- Al4PAs2Sb [I-42m]: PBEsol orientationally averaged effective hole mass (harmonic average) 0.272 m_0, arithmetic mean of the Voigt and Reuss shear moduli 37.73 GPa, Young's modulus E in the Hill approximation 95.97 GPa, elastic stiffness coefficient c11 104.6 GPa, elastic stiffness coefficient c12 52.60 GPa
- CdSrICl3 [R3m]: PET-OMat-S (machine-learned potential) (remark: doubtful: it relaxed to a cell whose proportions differ from the given one's by over 8%) elastic stiffness coefficient c44 5.62 GPa, ν_VRH 0.336, longitudinal sound velocity vl (polycrystalline) 2.533 km/s, polycrystalline shear wave velocity 1.259 km/s, elastic Debye temperature θD 127.8 K